- interstitial hydrogen close to the interface of nitridated SiO$_{2}$ on the polar faces of 4H-SiC, 2.1 Å into the 4H-SiC from interface 2, the C face, (000-1), of 4H-SiC against nitrided SiO2, bonded to 1 C at charge +1, bonded to 1 C at charge -1: HSE (remark: one site in one model; shallow levels aren't counted) q(E$_{F}$ = E$_{VBM}$), 4H-SiC 1 e, stable charge state for E$_{F}$ at the 4H-SiC conduction band minimum -1 e
- interstitial H defect in the near-interface region of an Al$_{2}$O$_{3}$/4H-SiC(0001) stack, 4.9 Å into the amorphous Al2O3 from interface 1, the Si face, (0001), of 4H-SiC against Al2O3, bonded to 1 O at charge +1, bonded to 2 Al at charge -1: r²SCAN (remark: one site in one model; shallow levels aren't counted; its depth differs with its charge) q(E$_{F}$ = E$_{VBM}$), 4H-SiC 1 e, stable charge state for E$_{F}$ at the 4H-SiC conduction band minimum -1 e